{"formula": "tungsten (W)", "sg": "Im-3m, no. 229", "case": "Fe on W's site at the coherent twin boundary on (112)", "xc": "r²SCAN", "magnetic moment of Fe at the site nearest the fault plane [μ_B]": 2.79, "magnetic moment of the iron atom at a site remote from the fault plane [μ_B]": 2.75}